DFT results

formula & space group & theory & result \\
\hline
Mn₅MgO₉F & P1 & r2SCAN+U shifted to the HSE06 gap & refractive index at long wavelengths 2.12; electronic permittivity 4.49; refractive index at 589 nm 2.22; birefringence at long wavelengths 0.387; birefringence at 589 nm 0.454; Abbe number 15 \\
Rb6ICl5 & C2/m & r2SCAN+rVV10 shifted to the HSE06 gap & refractive index at long wavelengths 1.58; electronic permittivity 2.50; refractive index at 589 nm 1.60; birefringence at long wavelengths 0.001; birefringence at 589 nm 0.001; Abbe number 42 \\
Pt₂KS₃ & R3̄m & r2SCAN shifted to the HSE06 gap & refractive index at long wavelengths 2.73; electronic permittivity 7.47; refractive index at 589 nm 3.21; birefringence at long wavelengths 0.627; birefringence at 589 nm 0.808; onset of direct absorption at 1 per μm 2.15 eV \\
Ti₄Zn₃SrO₁₂ & Im3̄ & r2SCAN shifted to the HSE06 gap & refractive index at long wavelengths 2.34; electronic permittivity 5.47; refractive index at 589 nm 2.44; Abbe number 17; onset of direct absorption at 1 per μm 3.75 eV; calculated onset above band gap 0.20 eV \\
SrKBr₃ & R3̄ & r2SCAN+rVV10 shifted to the HSE06 gap & refractive index at long wavelengths 1.65; electronic permittivity 2.71; refractive index at 589 nm 1.67; birefringence at long wavelengths 0.007; birefringence at 589 nm 0.008; Abbe number 37 \\
rubidium iron feldspar (FeRbSi₃O₈) & - & r2SCAN+U shifted to the HSE06 gap & refractive index at long wavelengths 1.57; electronic permittivity 2.48; refractive index at 589 nm 1.59; birefringence at long wavelengths 0.018; birefringence at 589 nm 0.021; Abbe number 45 \\
AlVFe₂ & Fm3̄m & r2SCAN shifted to the HSE06 gap & refractive index at long wavelengths 4.94; electronic permittivity 24.4; refractive index at 589 nm 6.80; onset of direct absorption at 1 per μm 1.71 eV; calculated onset above band gap 0.54 eV; onset of direct absorption at 10 per μm 2.00 eV \\
m-ZrLi₂O₃ & - & r2SCAN shifted to the HSE06 gap & refractive index at long wavelengths 1.92; electronic permittivity 3.68; refractive index at 589 nm 1.95; birefringence at long wavelengths 0.064; birefringence at 589 nm 0.069; Abbe number 42 \\